DFT results

Formula	Symmetry	System	Theory	Result
RbNa<sub>2</sub>H<sub>3</sub>	Immm, No. 71	-	RPA@r²SCAN	E<sub>form</sub> -0.29 eV per atom
PdAuAgIn	Pmmm, No. 47	-	r2SCAN meta-GGA	calculated energy band gap 0.00 eV
ZnHgTe<sub>2</sub>	Pmn2<sub>1</sub>, No. 31	at 1 GPa	r2SCAN meta-GGA	min. optical phonon freq. at Γ (imag. as negative) 17.33 cm-1
CdHg<sub>3</sub>Te<sub>4</sub>	R3m, No. 160	at 0.5 GPa	HSE06 hybrid DFT	atomic volume 34.9 Å³/atom